{"formula": "ordered Ge0.5Si0.5C", "sg": "P3m1", "case": "ε_biax = -1% in the (0001) plane", "xc": "PBEsol", "mean atomic volume [Å³ per atom]": 10.9}
{"formula": "ReMoSe4", "sg": "P-3m1", "xc": "r²SCAN+rVV10", "remark": "doubtful: it includes the strain energy of another functional's geometry", "E_f [eV atom⁻¹]": -0.43}